Computed values

Task: estimate the DFT-r2SCAN result for CaMgSn2O6 (space group R3, rhombohedral).
Answer: density-of-states mass of the electrons 0.35 mₑ, electron mass in the lightest direction 0.33 mₑ, electron mass in the heaviest direction 0.39 mₑ, electrons' distance to the next band at their edge 3.49 eV, density-of-states mass of the holes 18.93 mₑ and hole mass in the lightest direction 4.73 mₑ

Task: estimate the r2SCAN+rVV10 result for KScSeS (space group R3m, rhombohedral).
Answer: mass of the electrons' large polaron 1.028 mₑ, Fröhlich coupling α of the electrons 1.75, binding of the electrons' large polaron 67.1 meV, Fröhlich coupling α of the holes 1.60, binding of the holes' large polaron 60.7 meV and mean energy of the longitudinal polar phonons 38 meV

Task: estimate the DFT-r2SCAN result for KHg2 (space group Imma, orthorhombic).
Answer: phonon-limited resistivity at 300 K along the best direction in r2SCAN 48.53 μΩ cm, ratio of the highest to the lowest resistivity by direction in r2SCAN 1.37, phonon-limited resistivity at 77 K by Ziman's formula in r2SCAN 14.13 μΩ cm, rise of the phonon-limited resistivity with temperature at 300 K in r2SCAN 0.335 % per K, Drude lifetime of the electrons at 300 K in r2SCAN 4.7 fs and plasma energy in r2SCAN 4.28 eV

Task: estimate the r2SCAN+rVV10 result for TlF (space group F-43m).
Answer: formation energy -1.72 eV per atom
In the lab, TlF (Pbcm) shows a formation enthalpy of -324.7 kJ/mol (298 K).

Q: What does linear response in PBEsol give for HfZr2N3 (space group P-3m1, trigonal)?
A: The electron-phonon coupling λ is 0.68.

Task: estimate the RPBE against the same mixture result for Co3B (space group Pnma) (compare: mixture).
Answer: energy in RPBE above the mixture of its competing phases 16 meV per atom

Q: What does DFT-r2SCAN give for Li2CuH2 (space group I4/mmm, tetragonal)?
A: The volume is 8.8 Å³ per atom.

Task: estimate the DFT-r2SCAN result for Ra3PbO (space group Pm-3m, cubic).
Answer: volume 36.6 Å³ per atom

Task: estimate the r2SCAN+rVV10 result for Ca3Pb (space group Pm-3m, cubic).
Answer: magnetic moment 0.00 μB per atom

Task: estimate the r2SCAN's bands with HSE06's correction to the gap (with spin-orbit coupling) result for CsPbSb (space group Imm2, orthorhombic) (temperature: 600, doping: 20).
Answer: theoretical band gap with spin-orbit coupling, negative for an overlap 0.85 eV

Q: What does DFT-r2SCAN give for LiLuO2 (space group I41/amd) (remark: without LO-TO splitting)?
A: The highest zone-center phonon is 514 cm⁻¹.

Q: What does DFT-r2SCAN give for BaPdBi (space group P-6m2, hexagonal)?
A: The theoretical band gap is 0.00 eV.

Q: What does DFT-r2SCAN give for LuHgIn (space group P63mc, hexagonal)?
A: The density is 11.38 g/cm³, the energy above competing phases is -45 meV/atom, the cohesive energy is 2.87 eV/atom and the states at Fermi level is 0.15 per eV per atom.

Q: What does DFT-r2SCAN give for NiRuBeSi (space group F-43m, cubic)?
A: The phonon-limited resistivity at 300 K along the best direction in r2SCAN is 12.35 μΩ cm, the ratio of the highest to the lowest resistivity by direction in r2SCAN is 1, the phonon-limited resistivity at 77 K by Ziman's formula in r2SCAN is 1.38 μΩ cm, the rise of the phonon-limited resistivity with temperature at 300 K is 0.40 % per K, the Drude lifetime of the electrons at 300 K in r2SCAN is 14.5 fs and the plasma energy in r2SCAN is 5.23 eV.

Task: estimate the r2SCAN+rVV10 result for MgGe2As2S2 (space group R-3m).
Answer: volume 22.4 Å³ per atom

Q: What does DFT-r2SCAN give for Yb2MgF6 (space group P21/c, monoclinic)?
A: The shear modulus is 36 GPa and the Young's modulus is 91 GPa.

Q: What does r2SCAN+rVV10 give for SCl2 (space group Aea2, orthorhombic)?
A: The volume is 28.4 Å³ per atom.

Task: estimate the DFT-PBEsol result for CaCdIn6 (space group Fm-3m) (wavelength: 532, thickness: 10).
Answer: least plasma energy over polarisations 7.50 eV, reflectance at 532 nm 87 %, plasmonic quality −ε1/ε2 at 532 nm 2.84, lightness L* 95, redness a* -1 and yellowness b* 4

Task: estimate the DFT-HSE06 result for KNa2H3 (space group P-3m1).
Answer: theoretical band gap 4.54 eV

Q: What does DFT-HSE06 give for LiAlH4 (space group P21/c, monoclinic)?
A: The theoretical band gap is 4.70 eV.

Task: estimate the DFT-r2SCAN result for wurtzite LiBr.
Answer: static dielectric constant 4.6
Experimentally, LiBr (Fm-3m) has a static permittivity of 13.2 (single crystal, 293 K, at 1 kHz).

Q: What does DFT-PBEsol give for AcBiTe (space group I4/mmm, tetragonal)?
A: The formation energy is -1.22 eV per atom.

Q: What does DFT-r2SCAN give for LiLuPd2 (space group P4/mmm, tetragonal)?
A: The energy above competing phases is 10 meV/atom and the states at Fermi level is 0.23 per eV per atom.

Task: estimate the DFT-r2SCAN result for Cs4Cu2PdS6 (space group C2/m, monoclinic).
Answer: formation energy -0.87 eV per atom

Q: What does DFT-r2SCAN give for Ca10V6O25 (space group P-6, hexagonal) (remark: without LO-TO splitting)?
A: The highest zone-center phonon is 956 cm⁻¹.

Task: estimate the an independent-particle absorption spectrum (r2SCAN+rVV10, shifted to HSE06's gap) result for Rb2SnAs2 (space group Ibam).
Answer: electronic permittivity by independent particles 6.47, spread of the onset of absorption between polarisations 0.02 eV and theoretical height of the onset of absorption above the band gap 0.38 eV

Task: estimate the Boltzmann equation in PET-MAD (on a structure that the potential relaxed and DFT didn't) result for delafossite CuRhO2 (space group R-3m, rhombohedral) (temperature: 300).
Answer: free path beyond which half of the heat is carried at 300 K by the Boltzmann equation in a learned potential 54.2 nm

Q: What does DFT-r2SCAN give for Na4Mg3Te (space group P321, trigonal)?
A: The least plasma energy over polarisations is 1.73 eV, the share of sunlight that a flat surface absorbs is 36 %, the plasmonic quality −ε1/ε2 at 555 nm is 1.17, the reflectance at 555 nm is 75 %, the transmittance of daylight through a film 10 nm thick is 61 % and the contrast of the reflectance between polarisations at 555 nm is 19 points.

Q: What does DFT-HSE06 give for K3AgO (space group Pm-3m)?
A: The theoretical band gap is 1.42 eV.

Q: What does DFT-HSE06 give for Ba(IO3)2 (space group Cm)?
A: The theoretical least direct gap is 4.50 eV.

Q: What does r2SCAN+D4 give for Hg7Br4 (space group P2/m)?
A: The magnetic moment is 0.00 μB per atom.

Q: What does DFT-r2SCAN give for LiAuAs (space group F-43m, cubic)?
A: The formation energy is -0.41 eV per atom.